Simulation summary

formula	symmetry	system	theory	remark	result
clean W(110) vs. amorphous SiO2 with 4.1 OH/nm²	-	initial uptake of Hf(NO3)4 after the inhibitor acetylacetone (enol) (100 Pa; a layer with a one-molecule gap in each cell wherever it stays), 10 Pa precursor partial pressure	transition-state theory on optB88-vdW//r²SCAN+rVV10 (no better than guessing on published processes)	r2SCAN+rVV10 missed its lab check on sticking probabilities; first steps on ideal surfaces, not a film's selectivity; one patch of a glass that a learned potential made; the limits are for a further step that takes 1 s or no time; the slab has a lower form; this approach missed its lab check on selectivity; uptake on W(110) may be too high	minimum log10 ratio of the uptake rate on W(110) to that on SiO2 at 150 °C 0.0; upper limit of log10(R_W(110)/R_SiO2) for uptake at 150 °C 1.5
clean platinum (111) surface	-	reaction Ru(chd)(CO)3 → C9H7O3Ru* + H* (by C-H scission; Ru(chd)(CO)3 = tricarbonyl(1,3-cyclohexadiene)ruthenium), A = 1.07 nm² per cell	RPBE//r²SCAN+rVV10	r2SCAN+rVV10 missed its lab check on barriers; its electronic state is in doubt; the adsorbed molecule has a nearly broken bond	E_TS − E_IS, with the adsorbed state as initial state (IS) 0.65 eV
Cl-loss channel forming YCl2(NH3)⁻ in DEA to gaseous YCl3(NH3)	-	-	ωB97M-V//ωB97X-D3(BJ)	not checked against measurements	thermochemical threshold at 0 K 4.80 eV
near-interface V_Ge in a SiO2/Si0.75Ge0.25(001) stack (Si0.75Ge0.25 strained to the Si lattice)	-	0.5 Å from interface 1 on the Si0.75Ge0.25 side, at a site with 1 Ge and 3 Si nearest neighbours	HSE06 hybrid DFT	one site in one model; includes a wider rearrangement of the stack; a lower state of another sort isn't counted; this method missed its lab check	effective Hubbard correlation energy U of the defect at charge -1 -0.08 eV
hydrolytic Si–N scission mediated by aqueous NH3 in a Si(NH2)2(OH)-NHSiH3 cluster representing silicon nitride	-	associative attack at 1 molar etchant, with 3 more water molecules included explicitly	LC-ωPBE-D3(BJ)/SMD//B3LYP-D4	this method missed its lab check; ωB97M-V's Si-N barriers are far below those from measured etch rates	ΔG‡(25 °C, largest rise from reactants or any earlier minimum) 52.8 kJ mol⁻¹; base-10 logarithm of the per-bond Eyring rate in s⁻¹ at 25 °C and an etchant concentration of 1 mol L⁻¹ 3.5
o-HfO2	Pca21	C_{O} defect, S = 1/2 center of charge -1 and roughly C1 symmetry, on the O site coordinated by 4 Hf at 2.18 Å on average	HSE06 hybrid DFT	the electron may be partly the host's own	total spin-up minus spin-down population of the C atoms 0.67 electrons; total spin-up minus spin-down population of the Hf atoms 0.13 electrons; total spin-up minus spin-down population of the O atoms 0.20 electrons
clean copper (111) surface	-	reaction Hf(OtBu)4 → Hf(OtBu)3* + OtBu* (Hf(OtBu)4 = tetrakis(tert-butoxo)hafnium) at a full inhibitor layer of ethanol (bound by EtOH → C2H5O* + ½ H2; 4.7 per nm²), less one molecule per cell,, A = 1.48 nm² per cell	optB88-vdW//r²SCAN+rVV10	not checked against measurements; a product has no bond to the surface, and might desorb; includes a rearrangement of the surface; the inhibitors move aside, over an unknown barrier	ΔE, separated reactants → adsorbed products -1.32 eV
gas-phase reaction Pb(NMe2)3 → Pb(NMe2)2 + NMe2	-	-	PBE0-D3(BJ)	-	Pb-N internuclear distance to the outgoing ligand in the undissociated reactant 2.288 angstrom; total bond order to the leaving ligand (Wiberg-Mayer analysis) 0.58; relaxed force constant of the breaking bond 67 N/m; Q_Bader(L), L = leaving ligand, reactant geometry -0.26 e; electronic dissociation energy with fragments kept at their geometries in the reactant 103 kJ mol⁻¹